When Ge4S5Se2Te (Cm) is calculated with PBEsol, the average distance from the Ge site to its 6 nearest neighbors is 2.522 angstrom.

When AlB2N4Y (P3m1) is calculated with r2SCAN+rVV10, the theoretical E_gap is 0.66 eV.